Formula  Case  Functional  Remark  Result
α-cristobalite SiO2(101) with 4.9 Cl per nm²  RuO4 adsorbed, 1.63 nm² cell, gas at 10 Pa  transition-state theory on rev-vdW-DF2//r2SCAN+rVV10  not checked against measurements  log10 of the equilibrium fractional coverage by the intact molecule, ignoring reactions (250 °C) -9.3
W(110) (clean surface)  AlCl3 adsorbed on a full inhibitor layer of butanethiol (bound by BuSH → C4H9S* + ½ H2; 6.1 per nm²), 1.48 nm² cell, gas at 10 Pa  transition-state theory on r2SCAN+rVV10  not checked against measurements; with estimated vibrations  log10 of the equilibrium fractional coverage by the intact molecule, ignoring reactions (250 °C) -8.7
clean a-HfO2 surface  tricarbonyl(trimethylenemethane)ruthenium adsorbed on a full inhibitor layer of aniline (bound by aniline → C6H6N* + H*; 1.7 per nm²), less one molecule per cell,, 1.19 nm² cell, gas at 10 Pa  transition-state theory on HSE06-D3(BJ)//r2SCAN+rVV10  not checked against measurements; one patch of a glass that a learned potential made; the reference layer relaxed to a lower form; with estimated vibrations  log10 of the equilibrium fractional coverage by the intact molecule, ignoring reactions (250 °C) -3.3
Cu(110) (clean surface)  MoO2Cl2 adsorbed on a full inhibitor layer of aniline (bound by aniline → C6H6N* + ½ H2; 3.7 per nm²), 1.08 nm² cell, gas at 10 Pa  transition-state theory on optB88-vdW//r2SCAN+rVV10  not checked against measurements; it binds more strongly between the inhibitors; rates may be too high at low temperature; with estimated vibrations  log10 of the equilibrium fractional coverage by the intact molecule, ignoring reactions (400 °C) -7.5
bare (100) face of TiN  bis(ethylcyclopentadienyl)ruthenium adsorbed on a full inhibitor layer of diethyl sulfide (bound by Et2S → C2H5S* + C2H5*; 2.2 per nm²), 1.78 nm² cell, gas at 10 Pa  transition-state theory on optB88-vdW//r2SCAN+rVV10  not checked against measurements; with estimated vibrations  log10 of the equilibrium fractional coverage by the intact molecule, ignoring reactions (250 °C) -4.8
amorphous Si3N4 with surface densities of 4.3 NH2 and 4.3 NH per nm²  tetrakis(dimethylamido)hafnium adsorbed on a full inhibitor layer of 1,2-ethanedithiol (bound by ethanedithiol + NH2* → C2H5S2* + NH3; 3.4 per nm²), 1.16 nm² cell, gas at 10 Pa  transition-state theory on r2SCAN+rVV10  not checked against measurements; one patch of a glass that a learned potential made; the reference layer relaxed to a lower form; the slab has a lower form; with estimated vibrations  log10 of the equilibrium fractional coverage by the intact molecule, ignoring reactions (250 °C) -8.3
Ru(0001) (clean surface)  bis(ethylcyclopentadienyl)ruthenium adsorbed on a full inhibitor layer of (dimethylamino)dimethyl(octyl)silane (bound by SiMe2(nOct)(NMe2) → SiC12H28N* + ½ H2; 1.9 per nm²), 1.57 nm² cell, gas at 10 Pa  transition-state theory on optB88-vdW//r2SCAN+rVV10  not checked against measurements; the inhibitors move aside, over an unknown barrier; with estimated vibrations  log10 of the equilibrium fractional coverage by the intact molecule, ignoring reactions (250 °C) -1.1